First-principles data

Task: estimate the GAM result for the neutral hydrogen interstitial in Sc₈C₃N (R3̄m, #166) (relative to the pure elements, supercell of 48 atoms) (remark: doubtful: it includes the strain energy of another functional's geometry).
Answer: formation energy -0.50 eV

Task: estimate the HSE result for a neutral iron vacancy defect in FeIr₆Pt (P4/mmm, #123) (relative to the pure elements, supercell of 32 atoms) (remark: doubtful: it includes the strain energy of another functional's geometry).
Answer: formation energy 3.60 eV

Task: estimate the r²SCAN result for a neutral scandium vacancy defect in Sc₂PdGa₃ (P6₃/mmc, #194) (relative to the pure elements, supercell of 36 atoms).
Answer: formation energy 1.76 eV

Q: What does GGA-PBEsol give for a neutral tungsten vacancy defect (site 1 of 2) in W₂Ru₅Co (Amm2, #38) (relative to the pure elements, supercell of 32 atoms)?
A: The formation energy is 3.69 eV.

Q: What does HSE give for a neutral calcium-on-aluminum antisite in Ca₂RhAl₃ (R3̄m, #166) (relative to the pure elements, supercell of 24 atoms) (remark: doubtful: it includes the strain energy of another functional's geometry)?
A: The formation energy is 2.19 eV.

Q: What does r²SCAN give for a neutral carbon vacancy defect in CoCN₂ (P6₃/mmc, #194) (relative to the pure elements, supercell of 32 atoms)?
A: The formation energy is 1.20 eV.

Q: What does SevenNet-l3i5 (machine-learned potential) give for a neutral cobalt vacancy defect (site 1 of 4) in Ti₃NbCo₈ (Cm, #8) (relative to the pure elements, supercell of 36 atoms)?
A: The formation energy is 1.31 eV.

Q: What does PBEsol+D3 give for a neutral Te vacancy (site 1 of 2) in In3GaTe2Se2 (R3m) (32-atom cell, from the pure elements) (remark: doubtful: it includes the strain energy of another functional's geometry)?
A: The formation energy is 1.81 eV.

Q: What does HSE give for a neutral Au vacancy (8-fold site) in Sr2Au3Ga4Bi (P-4m2) (30-atom cell, from the pure elements) (remark: doubtful: it includes the strain energy of another functional's geometry)?
A: The formation energy is 0.58 eV.

Q: What does TM give for a neutral zinc-on-cadmium antisite in CdZnSe₂ (I4̄2d, #122) (relative to the pure elements, supercell of 32 atoms) (remark: doubtful: it includes the strain energy of another functional's geometry)?
A: The formation energy is 0.05 eV.

Task: estimate the GGA-PBEsol result for a neutral Al vacancy (5-fold site) in LaPtPdAl2 (P4/nmm) (30-atom cell, from the pure elements).
Answer: formation energy 1.99 eV

Q: What does r²SCAN give for the neutral neon interstitial in KTlSe₂ (I4/mcm, #140) (relative to the pure elements, supercell of 32 atoms)?
A: The formation energy is 1.20 eV.

Task: estimate the HSE result for a neutral cesium vacancy defect in CsRbC₂ (Pnma, #62) (relative to the pure elements, supercell of 32 atoms) (remark: doubtful: it includes the strain energy of another functional's geometry).
Answer: formation energy 3.29 eV

Task: estimate the HSE result for a neutral Ni vacancy (site 1 of 2) in TaNi6Zn (P-6m2) (24-atom cell, from the pure elements) (remark: doubtful: it includes the strain energy of another functional's geometry).
Answer: formation energy 1.48 eV

Q: What does r2SCAN+rVV10 give for a neutral cobalt vacancy defect (site 1 of 4) in TiTaCo₄Pt₂ (Pmm2, #25) (relative to the pure elements, supercell of 32 atoms) (remark: doubtful)?
A: The formation energy is 1.82 eV.

Q: What does HSE give for a neutral Pd vacancy (site 2 of 4) in Pd8AgZn2 (C2/m) (33-atom cell, from the pure elements) (remark: doubtful: it includes the strain energy of another functional's geometry)?
A: The formation energy is 1.18 eV.

Task: estimate the HSE result for a neutral arsenic vacancy defect (site 1 of 2) in In₇P₂As₂Sb₃ (P1, #1) (relative to the pure elements, supercell of 28 atoms) (remark: doubtful: it includes the strain energy of another functional's geometry).
Answer: formation energy 3.00 eV

Q: What does r²SCAN give for the neutral lithium self-interstitial in elpasolite-type K₂LiFeF₆ (relative to the pure elements, supercell of 30 atoms)?
A: The formation energy is -0.99 eV.

Q: What does HSE give for a neutral germanium-on-silicon antisite (next to 4 Ge) in SnSiGe₂ (Pm, #6) (relative to the pure elements, supercell of 32 atoms) (remark: doubtful: it includes the strain energy of another functional's geometry)?
A: The formation energy is -0.10 eV.

Task: estimate the PET-OMat-S+D3(BJ) (machine-learned potential) result for the neutral hydrogen self-interstitial in H₂HgNCl (Pmma, #51) (relative to the pure elements, supercell of 40 atoms).
Answer: formation energy -0.26 eV

Q: What does r2SCAN+D3(BJ) give for a neutral iodine vacancy defect (site 2 of 3) in N₂H₃I₃ (P2₁/m, #11) (relative to the pure elements, supercell of 32 atoms)?
A: The formation energy is 1.08 eV.

Task: estimate the vdW-DF-cx result for a neutral gallium vacancy defect in MgPd₄Zn₂Ga (P4/mmm, #123) (relative to the pure elements, supercell of 32 atoms) (remark: doubtful: it includes the strain energy of another functional's geometry).
Answer: formation energy 1.96 eV

Q: What does r²SCAN give for a neutral aluminum-on-gallium antisite in InGa₂AlSb₄ (Amm2, #38) (relative to the pure elements, supercell of 32 atoms)?
A: The formation energy is -0.10 eV.

Q: What does MS1 give for a neutral lead vacancy defect (next to 6 S) in Pb₇S₆Se (R3̄, #148) (relative to the pure elements, supercell of 28 atoms) (remark: doubtful: it includes the strain energy of another functional's geometry)?
A: The formation energy is 1.76 eV.

Task: estimate the r2SCAN+rVV10 result for a neutral tin-on-lead antisite (site 2 of 3) in Pb₃SnSe₂Te₂ (P4mm, #99) (relative to the pure elements, supercell of 32 atoms).
Answer: formation energy 0.53 eV

Task: estimate the r²SCAN result for a neutral nitrogen vacancy defect in B1 ScN (Sc-rich limit, 32-atom supercell).
Answer: formation energy -0.37 eV

Q: What does GGA-PBEsol give for a neutral antimony vacancy defect in LaYSbTe (R3m, #160) (relative to the pure elements, supercell of 28 atoms)?
A: The formation energy is 3.51 eV.

Q: What does r2SCAN+SOC give for a neutral cadmium vacancy defect (site 1 of 6) in Cd₆HgSe₇ (R3m, #160) (relative to the pure elements, supercell of 42 atoms) (remark: doubtful: it includes the strain energy of another functional's geometry)?
A: The formation energy is 3.59 eV.

Q: What does PET-OMat-S (machine-learned potential) give for the neutral silver self-interstitial in Y₄AuAg₃ (P4/mmm, #123) (relative to the pure elements, supercell of 32 atoms)?
A: The formation energy is 1.55 eV.

Task: estimate the GGA-PBEsol result for a neutral Si interstitial in Ge10SiC (Cm) (36-atom cell, from the pure elements).
Answer: formation energy 0.48 eV

Q: What does HSE give for a neutral Mg vacancy (next to 12 Mg) in Mg14CuAl (P-6m2) (48-atom cell, from the pure elements) (remark: doubtful: it includes the strain energy of another functional's geometry)?
A: The formation energy is 0.72 eV.

Q: What does GGA-PBEsol give for a neutral titanium vacancy defect in Ti₂NbZn (P4/mmm, #123) (relative to the pure elements, supercell of 32 atoms)?
A: The formation energy is 2.41 eV.